Calculated properties

formula, system, method, remark, result
"Si0.5Ge0.5(100) terminated with OH on the Si atom and H on the Ge atom of every dimer, on alternate sides of the row", "tetrakis(dimethylamido)hafnium adsorbed on a full inhibitor layer of (dimethylamino)trimethylsilane (bound by SiMe3(NMe2) + H* → SiC3H9* + C2H7N; 3.3 per nm²), less one molecule per cell,, 1.22 nm² cell, gas at 10 Pa", transition-state theory on optB88-vdW//r²SCAN+rVV10, not checked against measurements; one random arrangement of the alloy; with estimated vibrations, "base-10 logarithm of the equilibrium fractional coverage of the intact adsorbate at 250 °C, without reactions -5.9"
bare (100) face of TiN, "reaction Ru(tmm)(CO)3 → Ru(tmm)(CO)2* + CO* (Ru(tmm)(CO)3 = tricarbonyl(trimethylenemethane)ruthenium) at a full inhibitor layer of diethyl disulfide (bound by Et2S2 → 2 C2H5S*; 2.8 per nm²), less one molecule per cell,, 1.78 nm² cell", optB88-vdW//r²SCAN+rVV10, not checked against measurements; other bonds change too, energy change of reaction from isolated reactants to adsorbed products 0.58 eV